Computed values

compound	system	theory	remark	result
a-InZnO (In:Zn = 1:1)	In atom (bonded to 5 O; 3.10 Å from the defect) at interstitial H (charge +1; as a hydroxyl; nearest metals Zn at 2.5 Å, Zn at 2.5 Å, In at 2.8 Å, In at 2.9 Å and In at 3.1 Å)	HSE06 on r2SCAN geometries	such values missed their lab check, which had only other elements; a learned potential made the glass	quadrupole coupling C_Q of ¹¹⁵In 255 MHz
bond cleavage in SiH₃SiH₂SiH₂* yielding SiH₃SiH₂* and SiH₂* on a hexagonal MoSi₂(10-11) surface terminated by Si atoms	-	harmonic transition-state theory on rev-vdW-DF2	this method missed its lab check on barriers; a bond is so stretched that an adsorbate may be little more than its pieces; the saddle has no imaginary mode on a rigid slab; a lower path, on which other bonds change too, may exist; the barrier may be far too high, as the path may not begin at the reactant's lowest pose	log10 of the forward rate constant in s⁻¹ (200 °C) 6.8; log10 of the forward rate constant in s⁻¹ (300 °C) 8.0; log10 of the forward rate constant in s⁻¹ (400 °C) 8.8; log10 of the backward rate constant in s⁻¹ (300 °C, per site at unit coverages) 2.9